DFT results

## Ni2Cu7Zn3 (I4/mmm)
r2SCAN meta-GGA results
plasma energy ħω_p: 6.70 eV
Fermi velocity v_F (rms): 7.36 ×10⁵ m/s
figure of merit ρ_0λ: 8.51 ×10⁻¹⁶ Ω m²
plasma frequency along the direction where it is lowest: 6.29 eV
Drude plasma energy (maximum over directions): 6.89 eV
electrical resistivity times electron mean free path (ρ·λ) for transport along the best axis: 8.23 ×10⁻¹⁶ Ω m²

## intermetallic La2Pt3Ga2 (Cmcm)
r2SCAN meta-GGA results
elastic tensor component C44: 15.5 GPa
elastic tensor component C55: 62.6 GPa
elastic tensor component C66: 3.2 GPa